Calculated properties

Q: What does PBE0-D3(BJ)//ωB97X-D3(BJ) give for the gas-phase ion-pair formation e⁻ + Rh(C4H6) → Rh⁻ + 1,3-C4H6⁺ + e⁻ (ligand: butadiene) (remark: not checked against measurements; an atom's spin-orbit lowering may be too small)?
A: The 0 K thermochemical threshold energy is 9.81 eV.

Q: What does TASK on r2SCAN geometries give for In2O3 (Ia-3) with Tl on 3.12% of the In sites (9.5×10²⁰ cm⁻³) (periodic array of neutral dopants, site beside 6 O, at the undoped r2SCAN lattice, site symmetry 2, no spin-orbit coupling) (remark: not checked against measurements)?
A: The calculated Eg (undoped host) is 2.672 eV.